First-principles data

| formula | space group | case | theory | result |
|---|---|---|---|---|
| AlGaZnO4 | P3m1 | - | DFT-r2SCAN | volume 10.3 Å³ per atom |
| CrHfTiO7 | P-3 | - | r²SCAN+rVV10 | volume 12.7 Å³ per atom |
| ZrHfFeS5 | P2_1/m | - | r²SCAN+rVV10 | magnetic moment 0.00 μB per atom |
| Be2PtCo | Fm-3m | - | DFT-r2SCAN | volume 10.1 Å³ per atom |
| MgZrN2 | R-3m | - | DFT-HSE06 | theoretical band gap 2.03 eV |
| NbFe2 | Fd-3m | double counting: fixed, bands: r2scan, kelvin: 600 | r²SCAN+DMFT at 600 K with a fixed double counting, paramagnetic | paramagnet's gap by DMFT 0.0 eV; paramagnet's largest lasting local moment along one axis by DMFT 0.66 μB; largest instantaneous local moment along one axis by DMFT 1.93 μB |
| VLuSi | P-62m | - | DFT-r2SCAN | magnetic moment 0.00 μB per atom |
| GaLaCa3Sb4 | Immm | - | DFT-r2SCAN | magnetic moment 0.00 μB per atom |
| ZnFe8Nb3 | P3m1 | - | DFT-PBEsol | formation energy -0.15 eV per atom |
| Zr2CuO5 | P-1 | - | DFT-r2SCAN | formation energy -2.88 eV per atom |
| VMg4O5 | I4/m | - | PBEsol+DMFT at 600 K | share of one kind of magnetic ion in the states at the poorer edge of the gap by DMFT 0.00 % |
| SnSrNa2 | Pmmn | (101) facet | DFT-r2SCAN | surface energy 0.42 J/m² |
| BiTlKF6 | P2_1/c | (100) facet | DFT-r2SCAN | surface energy 0.15 J/m² |
| NbNSe | Pmmn | - | r²SCAN+rVV10 | shear modulus 36 GPa; Young's modulus 89 GPa |
| AlCd4PTe4 | F-43m | - | r²SCAN+rVV10 | volume 40.1 Å³ per atom |
| HfPtTeSe6 | P3m1 | - | r²SCAN+rVV10 | volume 24.4 Å³ per atom |